DFT results

IrPdZnGa (F-43m) | DFT (r2SCAN) | average volume per atom: 14 Å3/atom